{"formula": "yttrium oxyselenide (Y₂O₂Se)", "sg": "P3̄m1, trigonal", "xc": "GW (G₀W₀@PBE)", "theoretical bandgap [eV]": 3.60}
{"formula": "Fe₂Ga", "sg": "Cmmm, orthorhombic", "xc": "MACE-MPA-0 (machine-learned potential)", "formation enthalpy [eV/atom]": 0.00}